Calculated properties

Crystal & Space group & Case & Method & Remark & Mean C–Ge distance over 4 neighbors of the defect C atom in a 64-site cell with one k-point [Å] \\
\hline
zinc-blende SiGe & F-43m & C on Si's site next to a vacancy of Si, an ordered alloy, charge -1, Cs symmetry & HSE06 at r2SCAN's lattice & the ground state's spin is unsure; the cell may be too small & 2.091 \\